[r2SCAN+rVV10] trigonal Si2B11O10S7 in P-3: elastic shear modulus = 28.4 GPa, Young modulus = 70.6 GPa
[r²SCAN] GdBiSc2O6 in Pmn21: elastic shear modulus = 80 GPa, Young modulus = 206 GPa
[PBE] α-quartz BeF2 in P3121: elastic shear modulus = 23 GPa, Young modulus = 48 GPa
[r²SCAN] rhombohedral Ni2ZnTeO6 in R3: elastic shear modulus = 67 GPa, Young modulus = 177 GPa
[r²SCAN] FeNiB2 in Pmmn: elastic shear modulus = 147 GPa, Young modulus = 372 GPa
[r²SCAN] tetragonal CrAl2Te4 in I4/m: elastic shear modulus = 18 GPa, Young modulus = 41 GPa
[r²SCAN] hexagonal ThGdSi4 in P6/mmm: elastic shear modulus = 41 GPa, Young modulus = 108 GPa
[r²SCAN] hexagonal Pt2Gd in P63/mmc: elastic shear modulus = 49 GPa, Young modulus = 135 GPa
[r²SCAN] CaAgPb in Pnma: elastic shear modulus = 24 GPa, Young modulus = 62 GPa
[r²SCAN] orthorhombic Be2Eu2LaSi4 in Amm2: elastic shear modulus = 67 GPa, Young modulus = 155 GPa
[r²SCAN] tetragonal ordered Li2Cd3Se2.5S1.5 in P-4m2: elastic shear modulus = 19 GPa, Young modulus = 50 GPa
[r²SCAN] hexagonal TeO3 in P6322, spin-restricted: elastic shear modulus = 118 GPa, Young modulus = 285 GPa
[PBE] cubic Laves phase Pt2Y: elastic shear modulus = 74.9 GPa, Young modulus = 195 GPa
[r2SCAN+rVV10] rhombohedral ThLaS3 in R3c: elastic shear modulus = 14 GPa, Young modulus = 39 GPa
[r²SCAN] tetragonal Cd2PtEuGe in I4mm: elastic shear modulus = 23 GPa, Young modulus = 62 GPa
[r²SCAN] tetragonal NiTa2B2H in P4/mbm: elastic shear modulus = 146 GPa, Young modulus = 373 GPa
[r²SCAN] NaCl-type CoH: elastic shear modulus = 89 GPa, Young modulus = 226 GPa
[r²SCAN] monoclinic AlBiNa4O6 in C2: elastic shear modulus = 64.1 GPa, Young modulus = 157 GPa
[r²SCAN] orthorhombic CrCuO4 in Cmcm: elastic shear modulus = 41 GPa, Young modulus = 106 GPa
[r²SCAN] tetragonal CoHfSiH in P4/nmm: elastic shear modulus = 122 GPa, Young modulus = 301 GPa
[r2SCAN+rVV10] zinc blende CaTe: elastic shear modulus = 4 GPa, Young modulus = 10 GPa
[r²SCAN] tetragonal Sn6Ru4Y in I-42m: elastic shear modulus = 62 GPa, Young modulus = 161 GPa
[r²SCAN] tetragonal Zn3Ba2As2O2 in I4/mmm: elastic shear modulus = 43 GPa, Young modulus = 108 GPa
[r2SCAN+rVV10] ThSb2 in P4/nmm: elastic shear modulus = 35 GPa, Young modulus = 91 GPa
[r²SCAN] Hf4Os5Sn in R-3m: elastic shear modulus = 133 GPa, Young modulus = 337 GPa
[PBE] cubic Pt3Gd in Pm-3m: elastic shear modulus = 66 GPa, Young modulus = 175 GPa
[PBE] tetragonal V2La3N6 in I4/mmm: elastic shear modulus = 82.6 GPa, Young modulus = 210 GPa
[r²SCAN] orthorhombic NpNiBaN3 in Cmcm: elastic shear modulus = 55.8 GPa, Young modulus = 144 GPa
[r2SCAN+U] Mn11SiO24 in P2: elastic shear modulus = 149.3 GPa, Young modulus = 370 GPa
[r²SCAN] hexagonal CoScSi in P-62m: elastic shear modulus = 88 GPa, Young modulus = 221 GPa
[r2SCAN+rVV10] TlTaSe3 in Pnma: elastic shear modulus = 17 GPa, Young modulus = 44 GPa
[r²SCAN] orthorhombic Os2U2C in Pmmm: elastic shear modulus = 35 GPa, Young modulus = 98 GPa